[DD-r2SCANH with spin-orbit coupling] NbSe2Br2 in C2/m, no. 12: smallest vertical gap relative to the band gap Eg, both from DD-r2SCANH = 0.04 eV
[DD-r2SCANH with spin-orbit coupling] RbLiTe in P4/nmm, no. 129: smallest vertical gap relative to the band gap Eg, both from DD-r2SCANH = 0.04 eV
[DD-r2SCANH with spin-orbit coupling] Tl3VO4 in Imm2, no. 44: smallest vertical gap relative to the band gap Eg, both from DD-r2SCANH = 0.25 eV
[DD-r2SCANH with spin-orbit coupling] BaTh(BO3)2 in R-3, no. 148: smallest vertical gap relative to the band gap Eg, both from DD-r2SCANH = 0.00 eV
[DD-r2SCANH] AlSCl in P21/c, no. 14: smallest vertical gap relative to the band gap Eg, both from DD-r2SCANH = 0.12 eV
[DD-r2SCANH with spin-orbit coupling] TlBa2I5 in I4/mcm, no. 140: smallest vertical gap relative to the band gap Eg, both from DD-r2SCANH = 0.39 eV
[DD-r2SCANH with spin-orbit coupling] Ba3I5Cl in Amm2, no. 38: smallest vertical gap relative to the band gap Eg, both from DD-r2SCANH = 0.00 eV
[DD-r2SCANH with spin-orbit coupling] LiAgHgI4 in I-4, no. 82: smallest vertical gap relative to the band gap Eg, both from DD-r2SCANH = 0.00 eV
[DD-r2SCANH with spin-orbit coupling] Sr2MgO2F2 in I4/mmm: smallest vertical gap relative to the band gap Eg, both from DD-r2SCANH = 0.34 eV
[DD-r2SCANH with spin-orbit coupling] NaTlTeO3 in P31, no. 144: smallest vertical gap relative to the band gap Eg, both from DD-r2SCANH = 0.32 eV
[DD-r2SCANH with spin-orbit coupling] CaLa2S4 in I-42d, no. 122: smallest vertical gap relative to the band gap Eg, both from DD-r2SCANH = 0.00 eV
[DD-r2SCANH with spin-orbit coupling] Ga3Si2HSe3 in P-3m1, no. 164: smallest vertical gap relative to the band gap Eg, both from DD-r2SCANH = 0.00 eV